DFT results

AlFeZnO4 (space group Imma) / r2SCAN meta-GGA / magnetization M: 0.00 μB per atom
Ta2InSnS4 (space group P-6m2), +1.5% uniaxial strain along [0001], other dimensions held / DFT-LDA / calculated energy gap: 0.00 eV
Fe4RbBaAs4 (space group Cmmm) / DFT-LDA / electronic DOS g(EF): 0.890 states/eV per atom / maximum spin magnetic moment on a single atom: 0.001 μ_B / spin polarisation near the Fermi level: -47.67 %
ordered Na0.25Li0.75NiO2 (space group C2/m) / r2SCAN meta-GGA / magnetization M: 0.25 μB per atom